DFT results

Q: What does Stillinger-Weber (force field) give for cadmium mercury zinc selenide (CdHgZnSe$_3$) (P3m1) (remark: without LO-TO splitting)?
A: The highest optical phonon frequency at Γ is 313 cm⁻¹.

Task: estimate the MACE-MPA-0 (machine-learned potential) result for RbAsI4O12 (C2) (remark: without LO-TO splitting).
Answer: highest optical phonon frequency at Γ 776 cm⁻¹

Q: What does MACE-MPA-0 (machine-learned potential) give for Al5 Co2 Cu1 Ni1 Ru1 (Amm2) (remark: without LO-TO splitting)?
A: The highest optical phonon frequency at Γ is 367 cm⁻¹.

Q: What does PET-MAD-S 1.6 (machine-learned potential) give for CaMg5As4 (P-3m1) (remark: without LO-TO splitting)?
A: The highest optical phonon frequency at Γ is 289 cm⁻¹.

Task: estimate the DFT (PBEsol) result for ScZrBi intermetallic (P4/nmm) (remark: without LO-TO splitting).
Answer: highest optical phonon frequency at Γ 236 cm⁻¹

Task: estimate the MACE-MPA-0 (machine-learned potential) result for Rh$_4$NiAgAl$_6$ intermetallic (C2/m) (remark: without LO-TO splitting).
Answer: highest optical phonon frequency at Γ 345 cm⁻¹

Q: What does PET-MAD-S 1.6 (machine-learned potential) give for tantalum hafnium carbide (TaHfC$_2$) (C2/m) (remark: without LO-TO splitting)?
A: The highest optical phonon frequency at Γ is 659 cm⁻¹.

Task: estimate the MACE-MPA-0 (machine-learned potential) result for scandium titanium aluminum oxide (Sc$_3$TiAl$_2$O$_9$) (P$\bar{3}$m1) (remark: without LO-TO splitting).
Answer: highest optical phonon frequency at Γ 913 cm⁻¹

Q: What does r2SCAN meta-GGA give for yttrium scandium nitride (YScN$_2$) (R$\bar{3}$m) (remark: without LO-TO splitting)?
A: The highest optical phonon frequency at Γ is 604 cm⁻¹.

Q: What does MACE-MPA-0 (machine-learned potential) give for LaTlTe2 (R-3m) (remark: without LO-TO splitting)?
A: The highest optical phonon frequency at Γ is 122 cm⁻¹.

Task: estimate the PET-MAD-S 1.6 (machine-learned potential) result for Ta$_2$W$_5$ intermetallic (R$\bar{3}$m) (remark: without LO-TO splitting).
Answer: highest optical phonon frequency at Γ 173 cm⁻¹

Task: estimate the DFT (PBEsol) result for TiMnFeGa intermetallic (P$\bar{4}$3m) (remark: without LO-TO splitting).
Answer: highest optical phonon frequency at Γ 309 cm⁻¹

Q: What does PET-OMAD-S+D3(BJ) (machine-learned potential) give for C$_{28}$H$_{20}$F$_4$N$_6$ (P2$_1$/m) (at 1.5 GPa) (remark: without LO-TO splitting)?
A: The highest optical phonon frequency at Γ is 3286 cm⁻¹.

Task: estimate the MACE-MPA-0 (machine-learned potential) result for Cd3 S2 Sn3 Te4 (Pm) (remark: without LO-TO splitting).
Answer: highest optical phonon frequency at Γ 214 cm⁻¹

Task: estimate the PET-MAD-S 1.6 (machine-learned potential) result for Cs4Rb2SbP (P-6m2) (remark: without LO-TO splitting).
Answer: highest optical phonon frequency at Γ 131 cm⁻¹

Q: What does MACE-MPA-0 (machine-learned potential) give for copper bismuth telluride (Cu$_3$BiTe$_4$) (I$\bar{4}$2m) (remark: without LO-TO splitting)?
A: The highest optical phonon frequency at Γ is 162 cm⁻¹.

Task: estimate the HISS result for Ba4Ni (Pm-3m) (remark: without LO-TO splitting).
Answer: highest optical phonon frequency at Γ 90 cm⁻¹

Q: What does DFT (PBEsol) give for barium tantalum cobalt oxide (BaTaCoO$_6$) (P312) (remark: without LO-TO splitting)?
A: The highest optical phonon frequency at Γ is 734 cm⁻¹.

Task: estimate the r2SCAN meta-GGA result for Co$_3$Sn$_4$ intermetallic (R$\bar{3}$m) (remark: without LO-TO splitting).
Answer: highest optical phonon frequency at Γ 196 cm⁻¹

Q: What does DFT (PBEsol) give for Al6 B1 P8 Sc1 (P3m1) (remark: without LO-TO splitting)?
A: The highest optical phonon frequency at Γ is 682 cm⁻¹.

Q: What does rVV10 give for Pd3Sb2S8 (P-3m1) (remark: without LO-TO splitting)?
A: The highest optical phonon frequency at Γ is 403 cm⁻¹.

Task: estimate the PET-OMat-S (machine-learned potential) result for TiCr$_2$Ga$_5$ intermetallic (I4/mmm) (remark: not the ground state; without LO-TO splitting).
Answer: highest optical phonon frequency at Γ 247 cm⁻¹

Q: What does MACE-MPA-0 (machine-learned potential) give for Zr3NbCN3 (P4/mmm) (remark: without LO-TO splitting)?
A: The highest optical phonon frequency at Γ is 443 cm⁻¹.

Task: estimate the PET-OMAD-S (machine-learned potential) result for ordered NaMgAs$_{0.5}$P$_{0.5}$ (P$\bar{4}$m2) (remark: without LO-TO splitting).
Answer: highest optical phonon frequency at Γ 297 cm⁻¹

Task: estimate the MACE-MPA-0 (machine-learned potential) result for YTi$_2$Al$_4$ intermetallic (I4/mmm) (remark: without LO-TO splitting).
Answer: highest optical phonon frequency at Γ 280 cm⁻¹

Q: What does DFT (PBEsol) give for Cr1 Ge1 Mn2 S6 (R3) (remark: without LO-TO splitting)?
A: The highest optical phonon frequency at Γ is 369 cm⁻¹.

Q: What does DFT (PBEsol) give for CrCo$_4$Ga$_3$ intermetallic (P4/mmm) (remark: without LO-TO splitting)?
A: The highest optical phonon frequency at Γ is 306 cm⁻¹.

Q: What does PET-OMat-S+D3(BJ) (machine-learned potential) give for ordered MoS$_{0.5}$Se$_{1.5}$ (P3m1) (+3% biaxial strain in the (0001) plane) (remark: without LO-TO splitting)?
A: The highest optical phonon frequency at Γ is 421 cm⁻¹.

Task: estimate the HSE06+D3(BJ) result for C$_{18}$H$_{10}$F$_3$NO$_6$S$_4$ (P$\bar{1}$) (at 1 GPa) (remark: doubtful: the cell isn't fully relaxed; without LO-TO splitting).
Answer: highest optical phonon frequency at Γ 3247 cm⁻¹

Q: What does MACE-MPA-0 (machine-learned potential) give for Ta$_2$WMo$_6$ intermetallic (C2/m) (remark: without LO-TO splitting)?
A: The highest optical phonon frequency at Γ is 246 cm⁻¹.

Task: estimate the DFT (PBEsol) result for tristrontium dibismuthide (Sr$_3$Bi$_2$) (R$\bar{3}$c) (remark: without LO-TO splitting).
Answer: highest optical phonon frequency at Γ 131 cm⁻¹

Task: estimate the SevenNet-l3i5 (machine-learned potential) result for La2HfSn2 (Immm) (remark: without LO-TO splitting).
Answer: highest optical phonon frequency at Γ 141 cm⁻¹